Calculated properties

| formula | symmetry | theory | result |
|---|---|---|---|
| intermetallic Sc4RuCu | P4/mmm, No. 123 | DFT (r2SCAN) | V/N 20.0 Å3/atom |
| intermetallic Ca2Pd2ZnAl | Ibam, No. 72 | DFT (r2SCAN) | number of 4d electrons per palladium atom in filled states 9.6; Pd 4d-band center vs. E_F (occupied states) -3.36 eV; number of 3d electrons per zinc atom in filled states 10; Zn 3d-band center vs. E_F (occupied states) -7.38 eV; number of 3p electrons per aluminum atom in filled states 2.5; Al 3p-band center vs. E_F (occupied states) -3.22 eV |
| intermetallic TaNbCo2Sn2 | Pm, No. 6 | DFT (r2SCAN) | density of states effective mass for electrons 2.9 m_e; N_c at 300 K 1.2e+20 per cm³; energy of the next conduction band above the lowest one 0.00 eV; hole effective mass m_p* 1.4 m_e; m_dh* 4.6 m_e; effective density of states at the valence band edge at 300 K 2.5e+20 per cm³ |
| OSr2Te | Cmcm, No. 63 | r2SCAN+rVV10 | shortest Sr–O distance 2.39 Å; shortest Sr–Te distance 3.38 Å |
| NaAc2OsO6 (sodium actinium osmium oxide) | P21/c, No. 14 | DFT (r2SCAN) | average spin moment per Os atom including induced moments 3 Bohr magnetons |
| Ba6Br3NP2 | C2/m, No. 12 | r2SCAN+rVV10 | number of 4p electrons per bromine atom in filled states 5.7; normalized first moment of the occupied Br 4p projected density of states about the VBM -4.07 eV |
| Cs2GaTiCl6 | Immm | hybrid DFT (HSE06) | computed E_g (direct) 2.78 eV |
| intermetallic Zr3Au4Zn4 | Immm, No. 71 | DFT (r2SCAN) | unscreened Drude plasma energy 4.63 eV; lowest unscreened intraband plasma energy over electric-field directions 2.15 eV; lowest bulk plasmon energy 13.08 eV; plasmonic figure of merit −ε′/ε″ at 633 nm 0.26; solar absorptance α_s (opaque) 37 %; visible light transmittance of a 10 nm film 23 % |
| Sc12Co6Te | Im-3 | DFT (r2SCAN) | number of 3d electrons per scandium atom in filled states 1.9; Sc 3d-band center vs. E_F (occupied states) -1.61 eV; number of 3d electrons per cobalt atom in filled states 8.0; Co 3d-band center vs. E_F (occupied states) -1.95 eV; number of 5s electrons per tellurium atom in filled states 1.7; Te 5s-band center vs. E_F (occupied states) -12.95 eV |
| intermetallic Au3InAl | P21/m, No. 11 | DFT (r2SCAN) | Im ε_inter at ħω = 3 eV 6.7; Im ε_inter at ħω = 5 eV 3.8 |
| FrCuThS3 | Cmcm | r2SCAN+rVV10 | main component V_zz of the EFG tensor at Th 14.5 ×10²¹ V/m²; EFG asymmetry parameter η at the Th site 0.65; magnitude of e²qQ/h at the Th site 1089 MHz; max. NQR freq. (Th) 305 MHz |
| Fr2CuCrSe4 (francium copper chromium selenide) | Fddd, No. 70 | r2SCAN+rVV10 | density of states at the Fermi level 0.56 per eV per atom |
| intermetallic MgCu4Al8 | I4/mmm, No. 139 | DFT (r2SCAN) | K_0 107 GPa |
| intermetallic BaSr2CaZn | P4/mmm, No. 123 | DFT (r2SCAN) | reflectance trough wavelength 530 nm; dip reflectance 51 % |
| intermetallic MoGaAl | P-1, No. 2 | DFT (r2SCAN) | mean interband ε″ (800–2500 nm) 27 |
| intermetallic NiAl6 | Cmcm, No. 63 | DFT (r2SCAN) | 450 nm reflectance 76 %; 550 nm reflectance 79 %; 633 nm reflectance 81 %; 650 nm reflectance 82 % |